Calculated properties

formula & system & theory & remark & result \\
\hline
a-HfO$_{2}$ with an OH site density of 6.7 sites/nm² & reaction [C4H9S]* + HfI4 → I* + [C4H9S]HfI3 at a full inhibitor layer of butanethiol (bound by BuSH + OH* → C4H9S* + H2O; 3.3 per nm²), 1.19 nm² cell, gas at 10 Pa & transition-state theory on HSE06-D3(BJ)//r2SCAN+rVV10 & not checked against measurements; in the adsorbed product the ligand only bridges to the surface; one patch of a glass that a learned potential made; with estimated vibrations & Arrhenius activation energy of desorption of the gaseous product (250 °C) 1.27 eV; log10 of the rate constant of desorption of the gaseous product in s⁻¹ (250 °C) 8.4 \\
a-WO$_{3}$ surface (4.1 OH nm⁻²) representing the native oxide of tungsten & reaction O-H* + HfCl4 → O-HfCl3* + HCl at a full inhibitor layer of bis(dimethylamino)dimethylsilane (bound by SiMe2(NMe2)2 + 2 H* → SiC4H13N* + C2H7N; 2.0 per nm²), less one molecule per cell,, 1.46 nm² cell, gas at 10 Pa & transition-state theory on r2SCAN+rVV10 & not checked against measurements; one patch of a glass that a learned potential made; with estimated vibrations & Arrhenius activation energy of desorption of the gaseous product (250 °C) 0.38 eV; log10 of the prefactor of desorption of the gaseous product in s⁻¹ (250 °C) 15.9; log10 of the rate constant of desorption of the gaseous product in s⁻¹ (250 °C) 12.2 \\
SiOCH model surface of methylated a-SiO$_{2}$ (2.8 Si-CH$_{3}$/nm², 1.4 OH/nm²) & reaction O-H* + Ru(EtCp)(dmpd) → O-Ru(EtCp)* + Hdmpd (Ru(EtCp)(dmpd) = (2,4-dimethylpentadienyl)(ethylcyclopentadienyl)ruthenium), 1.45 nm² cell, gas at 10 Pa & transition-state theory on optB88-vdW//r2SCAN+rVV10 & not checked against measurements; one patch of a glass that a learned potential made; the slab may have a lower form & Arrhenius activation energy of desorption of the gaseous product (250 °C) 1.70 eV; log10 of the rate constant of desorption of the gaseous product in s⁻¹ (250 °C) 3.3 \\
a-TiO$_{2}$ with an OH site density of 4.1 sites/nm² & reaction O-H* + Hf(MeCp)2Me2 → O-Hf(MeCp)2Me* + CH4 (Hf(MeCp)2Me2 = dimethylbis(methylcyclopentadienyl)hafnium), 1.46 nm² cell, gas at 10 Pa & transition-state theory on r2SCAN+rVV10 & not checked against measurements; one patch of a glass that a learned potential made & Arrhenius activation energy of desorption of the gaseous product (250 °C) 0.18 eV; log10 of the prefactor of desorption of the gaseous product in s⁻¹ (250 °C) 12.9; log10 of the rate constant of desorption of the gaseous product in s⁻¹ (250 °C) 11.2 \\
amorphous Si3N4 with 4.3 NH2 and 4.3 NH per nm² & reaction N-H* + SiMe3(NEt2) → N-SiMe3* + HNEt2 (SiMe3(NEt2) = (diethylamino)trimethylsilane), 1.16 nm² cell, gas at 10 Pa & transition-state theory on optB88-vdW//r2SCAN+rVV10 & not checked against measurements; its edge-sharing tetrahedra may be unusually reactive; one patch of a glass that a learned potential made; the slab has a lower form & Arrhenius activation energy of desorption of the gaseous product (250 °C) 0.63 eV; log10 of the rate constant of desorption of the gaseous product in s⁻¹ (250 °C) 11.0 \\
a-Ta$_{2}$O$_{5}$ with an OH site density of 4.7 sites/nm² & reaction O-H* + Hf(NMe2)4 → O-Hf(NMe2)3* + HNMe2 (Hf(NMe2)4 = tetrakis(dimethylamido)hafnium), 1.27 nm² cell, gas at 10 Pa & transition-state theory on r2SCAN+rVV10 & not checked against measurements; an upper limit; one patch of a glass that a learned potential made; the slab has a lower form; with estimated vibrations & Arrhenius activation energy of desorption of the gaseous product (250 °C) 0.57 eV; log10 of the prefactor of desorption of the gaseous product in s⁻¹ (250 °C) 18.3; log10 of the rate constant of desorption of the gaseous product in s⁻¹ (250 °C) 12.8 \\
a-InGaZnO$_{4}$ with an OH site density of 6.9 sites/nm² & reaction [C4H9S]* + MoO2Cl2 → Cl* + [C4H9S]MoO2Cl at a full inhibitor layer of butanethiol (bound by BuSH + OH* → C4H9S* + H2O; 5.2 per nm²), 1.16 nm² cell, gas at 10 Pa & transition-state theory on optB88-vdW//r2SCAN+rVV10 & not checked against measurements; one patch of a glass that a learned potential made; the slab has a lower form; with estimated vibrations & Arrhenius activation energy of desorption of the gaseous product (400 °C) 0.91 eV; log10 of the rate constant of desorption of the gaseous product in s⁻¹ (400 °C) 11.7 \\
a-Al$_{2}$O$_{3}$ with an OH site density of 7.2 sites/nm² & reaction [C2H5S2]* + MoO2Cl2 → Cl* + [C2H5S2]MoO2Cl at a full inhibitor layer of 1,2-ethanedithiol (bound by ethanedithiol + OH* → C2H5S2* + H2O; 2.7 per nm²), 1.11 nm² cell, gas at 10 Pa & transition-state theory on HSE06-D3(BJ)//r2SCAN+rVV10 & not checked against measurements; in the adsorbed product the ligand only bridges to the surface; one patch of a glass that a learned potential made; the separated products may be too high; the slab has a lower form; with estimated vibrations & Arrhenius activation energy of desorption of the gaseous product (400 °C) 1.44 eV; log10 of the rate constant of desorption of the gaseous product in s⁻¹ (400 °C) 9.3 \\
hydroxylated m-ZrO$_{2}$($\bar{1}$11) with 4.5 bridging OH/nm² & reaction O-H* + Hf(NO3)4 → O-Hf(NO3)3* + HNO3, 1.33 nm² cell, gas at 10 Pa & transition-state theory on r2SCAN+rVV10 & not checked against measurements & Arrhenius activation energy of desorption of the gaseous product (250 °C) 0.98 eV; log10 of the prefactor of desorption of the gaseous product in s⁻¹ (250 °C) 18.4; log10 of the rate constant of desorption of the gaseous product in s⁻¹ (250 °C) 9.0 \\
bare TiN(100) & reaction [C6H5S]* + Ru(tmm)(CO)3 → [C6H5S]Ru(tmm)(CO)2* + CO (Ru(tmm)(CO)3 = tricarbonyl(trimethylenemethane)ruthenium) at a full inhibitor layer of benzenethiol (bound by PhSH → C6H5S* + ½ H2; 2.8 per nm²), 1.78 nm² cell, gas at 10 Pa & transition-state theory on optB88-vdW//r2SCAN+rVV10 & not checked against measurements; the separated products may be too high; with estimated vibrations & Arrhenius activation energy of desorption of the gaseous product (250 °C) 0.76 eV; log10 of the rate constant of desorption of the gaseous product in s⁻¹ (250 °C) 8.4 \\